First-principles data

When Sc2AuS (Cmcm, No. 63) is calculated with DFT-r2SCAN, the lightness in the CIE L*a*b* color space is 72, the a* is 5, the b* value is 12 and the chroma in the CIE L*a*b* colour space is 13.

When Y2Rh4Sn3 (Cmce, No. 64) is calculated with DFT-r2SCAN, the cell volume per atom is 19.5 Å3/atom.

We ran DFT-r2SCAN on Sc5Co4Ir (P4/mmm, No. 123) and found that its mean Bader effective charge Q_B of Sc is 1.47 e, its mean Bader effective charge Q_B of Co is -1.39 e and its mean Bader effective charge Q_B of Ir is -1.80 e.

We ran r²SCAN with spin–orbit coupling on LiPaO3 (Pnma, No. 62) and found that its energy separation of the spin-split valence bands is 0.00 meV, its spin-splitting parameter α of the valence band is 0.00 eV Å, its spin splitting of the conduction band is 0.00 meV and its k-linear conduction-band spin-splitting coefficient is 0.00 eV Å.

When Y2ScPdO (P4/mmm) is calculated with DFT-r2SCAN, the interband imaginary permittivity ε″ at 3 eV is 7.4 and the interband imaginary permittivity ε″ at 5 eV is 5.7.

We ran r²SCAN with spin–orbit coupling on CaAl2Te4 (P4/nbm, No. 125) and found that its energy separation of the spin-split valence bands is 0.00 meV, its spin-splitting parameter α of the valence band is 0.00 eV Å, its spin splitting of the conduction band is 0.00 meV and its k-linear conduction-band spin-splitting coefficient is 0.00 eV Å.

We ran DFT-r2SCAN on CaIr2P (I41/amd, No. 141) and found that its plasma energy ħω_p is 1.66 eV, its RMS Fermi velocity is 2.96 ×10⁵ m/s, its ρ_0λ product is 55.3 ×10⁻¹⁶ Ω m², its min. plasma freq. is 1.58 eV, its maximum Drude plasma frequency is 1.82 eV and its ρλ product along the best axis is 50.0 ×10⁻¹⁶ Ω m².

When Al2AmS4 (Cccm, No. 66) is calculated with DFT-r2SCAN, the average electron effective mass is 0.60 mₑ.

We ran r²SCAN shifted to the HSE06 gap on SrBi(BF4)F6 (P21/c) and found that its E_onset (direct absorption, α = 1/μm) is 5.39 eV, its calculated absorption edge offset above E_g is 0.44 eV, its E_onset (direct absorption, α = 10/μm) is 5.78 eV, its 589 nm absorption coefficient due to k-conserving transitions is 0.00 per μm and its theoretical maximum power conversion efficiency of a 0.5 μm thick solar cell from direct absorption is 0.0 %.

We ran DFT-r2SCAN on V12Pt3Si (Pmmm, No. 47) and found that its R at λ = 450 nm is 63 %, its R at λ = 550 nm is 68 %, its R at λ = 633 nm is 67 % and its R at λ = 650 nm is 67 %.

When Tl2LaYS4 (P2/m, No. 10) is calculated with r²SCAN+rVV10, the 6s orbital population per Tl atom (occupied states) is 1.9, the occupied Tl 6s band centre relative to the VBM is -4.42 eV, the 6p orbital population per Tl atom (occupied states) is 0.9, the 5d orbital population per La atom (occupied states) is 1.8, the 4f orbital population per La atom (occupied states) is 0.2 and the occupied La 4f band centre relative to the VBM is -1.76 eV.

We ran DFT-r2SCAN on Na2RhP2 (P4/mbm, No. 127) and found that its interband imaginary permittivity ε″ at 0.5 eV is 4.3, its interband imaginary permittivity ε″ at 0.75 eV is 6.0, its interband imaginary permittivity ε″ at 1 eV is 0.32, its interband imaginary permittivity ε″ at 1.25 eV is 2.4, its interband imaginary permittivity ε″ at 1.5 eV is 6.0 and its interband imaginary permittivity ε″ at 2 eV is 4.7.